At the r2SCAN on HSE06 geometries level, Mo on Ti's site in rutile TiO2 (P42/mnm) (charge 0, spin 1, about C2h symmetry) shows an integrated spin density summed over all Mo sites of 1.39 electrons, an integrated spin density summed over all O sites of 0.24 electrons and an integrated spin density summed over all Ti sites of 0.37 electrons.